Simulation summary

Vacancy-mediated migration of ruthenium in molybdenum mononitride [Pnma] (on the Mo site, paired with a V_Mo, axes b < c < a, rich limits from the pure elements or spontaneous vacancy formation, competing phases ignored) was studied in DFT-r2SCAN (remark: this method missed its lab check; the perfect host can distort, which makes this less sure; a lower path may be missing; diffusion in real samples may be far faster), where its Ea for diffusion, equilibrium cv, Mo-rich equals 3.43 eV and its Ea for diffusion, equilibrium cv, N-rich equals 2.40 eV.
Al migration by the vacancy mechanism in RuTi [Pm-3m] (on Ti's site, paired with a vacancy of Ti, rich limits set by the pure elements or spontaneous vacancies, ignoring other compounds) was studied in RPBE on r2SCAN geometries (remark: the same calculation in r2SCAN missed its lab check; an upper bound; diffusion in real samples may be far faster), where its Ea for diffusion, equilibrium cv, Ru-rich equals 4.56 eV and its Ea for diffusion, equilibrium cv, Ti-rich equals 6.04 eV.
Vacancy-mediated migration of cobalt in niobium monocarbide [Fm-3m] (at a Nb lattice site with a paired Nb vacancy, rich limits bounded by the pure elements or by spontaneously forming vacancies, no competing compounds included) was studied in optB86b-vdW on r2SCAN geometries (remark: the same calculation in r2SCAN missed its lab check; a lower path may be missing; diffusion in real samples may be far faster), where its Ea for diffusion, equilibrium cv, Nb-rich equals 7.25 eV and its Ea for diffusion, equilibrium cv, C-rich equals 7.13 eV.
Vacancy-mediated migration of molybdenum in nickel monoaluminide [Pm-3m] (at an Al lattice site with a paired Al vacancy, rich limits bounded by the pure elements or by spontaneously forming vacancies, no competing compounds included) was studied in RPBE on r2SCAN geometries (remark: the same calculation in r2SCAN missed its lab check; diffusion in real samples may be far faster), where its Ea for diffusion, equilibrium cv, Ni-rich equals 2.59 eV and its Ea for diffusion, equilibrium cv, Al-rich equals 3.63 eV.
Within PBEsol on r2SCAN geometries, vacancy-mediated migration of aluminum in titanium [P6_3/mmc] (occupying the Ti lattice site, associated with a missing Ti atom) (remark: the same calculation in r2SCAN missed its lab check on differences between solutes) is found to have an activation energy for diffusion including vacancy formation, thermal equilibrium vacancies of 3.04 eV and an activation energy of diffusion at a fixed vacancy concentration of 0.83 eV.
Pt migration by the vacancy mechanism in MoSi2 [I4/mmm] (on Mo's site, paired with a vacancy of Mo, rich limits set by the pure elements or spontaneous vacancies, ignoring other compounds) was studied in optB86b-vdW on r2SCAN geometries (remark: the same calculation in r2SCAN missed its lab check; may not be converged with the cell's size; an upper bound; diffusion in real samples may be far faster), where its Ea for diffusion, equilibrium cv, Mo-rich equals 9.20 eV and its Ea for diffusion, equilibrium cv, Si-rich equals 7.82 eV.
Within optB86b-vdW on r2SCAN geometries, vacancy-mediated migration of nickel in dimolybdenum carbide [Pbcn] (substituting for Mo, with an Mo vacancy partner, cell setting a < c < b, rich conditions bounded by the elemental phases or by spontaneous vacancy formation, other compounds neglected) (remark: the same calculation in r2SCAN missed its lab check; a lower path may be missing; diffusion in real samples may be far faster) is found to have an Ea for diffusion, equilibrium cv, Mo-rich of 5.08 eV and an Ea for diffusion, equilibrium cv, C-rich of 4.80 eV.
Within optB86b-vdW on r2SCAN geometries, vacancy-mediated migration of tungsten in tantalum nitride [P-6m2] (at a Ta lattice site with a paired Ta vacancy, rich limits bounded by the pure elements or by spontaneously forming vacancies, no competing compounds included) (remark: the same calculation in r2SCAN missed its lab check; diffusion in real samples may be far faster) is found to have an Ea for diffusion, equilibrium cv, Ta-rich of 7.24 eV and an Ea for diffusion, equilibrium cv, N-rich of 4.57 eV.
Zirconium vacancy (V_Zr) diffusion in zirconium nitride [Fm-3m] (self-diffusion, element-rich limits from the pure elements or the onset of spontaneous vacancy formation, other compounds neglected) was studied in RPBE on r2SCAN geometries (remark: the same calculation in r2SCAN missed its lab check; diffusion in real samples may be far faster), where its Ea for diffusion, equilibrium cv, Zr-rich equals 6.14 eV and its Ea for diffusion, equilibrium cv, N-rich equals 4.17 eV.
Within DFT-r2SCAN, vacancy-mediated migration of tantalum in hafnium nitride [Fm-3m] (at a Hf lattice site with a paired Hf vacancy, rich limits bounded by the pure elements or by spontaneously forming vacancies, no competing compounds included) (remark: this method missed its lab check; diffusion in real samples may be far faster) is found to have an Ea for diffusion, equilibrium cv, Hf-rich of 5.39 eV and an Ea for diffusion, equilibrium cv, N-rich of 4.51 eV.
Within PBEsol on r2SCAN geometries, Ti migration by the vacancy mechanism in TiSi2 [Fddd] (self-diffusion, axes a < b < c, rich limits set by the pure elements or spontaneous vacancies, ignoring other compounds) (remark: the same calculation in r2SCAN missed its lab check; an upper bound; diffusion in real samples may be far faster) is found to have an Ea for diffusion, equilibrium cv, Ti-rich of 8.00 eV and an Ea for diffusion, equilibrium cv, Si-rich of 5.99 eV.
Vacancy-mediated migration of cobalt in vanadium aluminum carbide [P6_3/mmc] (occupying the Al lattice site, associated with a missing Al atom) was studied in RPBE on r2SCAN geometries (remark: the same calculation in r2SCAN missed its lab check; diffusion in real samples may be far faster), where its activation energy of diffusion with equilibrium vacancies, referenced to bulk Al equals 3.56 eV.
Within RPBE on r2SCAN geometries, Cu migration by the vacancy mechanism in VN [P-6m2] (on N's site, paired with a vacancy of N, rich limits set by the pure elements or spontaneous vacancies, ignoring other compounds) (remark: the same calculation in r2SCAN missed its lab check; an upper bound; diffusion in real samples may be far faster) is found to have an Ea for diffusion, equilibrium cv, V-rich of 3.08 eV and an Ea for diffusion, equilibrium cv, N-rich of 5.02 eV.
Vacancy-mediated migration of ruthenium in tungsten carbide [P-6m2] (at a C lattice site with a paired C vacancy, rich limits bounded by the pure elements or by spontaneously forming vacancies, no competing compounds included) was studied in optB86b-vdW on r2SCAN geometries (remark: the same calculation in r2SCAN missed its lab check; an upper bound; diffusion in real samples may be far faster), where its Ea for diffusion, equilibrium cv, W-rich equals 4.40 eV and its Ea for diffusion, equilibrium cv, C-rich equals 4.89 eV.
Within PBEsol on r2SCAN geometries, W migration by the vacancy mechanism in Ta2N [P-31m] (on Ta's site, paired with a vacancy of Ta, rich limits set by the pure elements or spontaneous vacancies, ignoring other compounds) (remark: the same calculation in r2SCAN missed its lab check; diffusion in real samples may be far faster) is found to have an Ea for diffusion, equilibrium cv, Ta-rich of 6.38 eV and an Ea for diffusion, equilibrium cv, N-rich of 4.80 eV.
Within PBEsol on r2SCAN geometries, vacancy-mediated migration of cobalt in ruthenium aluminide [Pm-3m] (at an Al lattice site with a paired Al vacancy, rich limits bounded by the pure elements or by spontaneously forming vacancies, no competing compounds included) (remark: the same calculation in r2SCAN missed its lab check; an upper bound; the vacancy wasn't relaxed in its final electronic state; diffusion in real samples may be far faster) is found to have an Ea for diffusion, equilibrium cv, Ru-rich of 5.70 eV and an Ea for diffusion, equilibrium cv, Al-rich of 6.95 eV.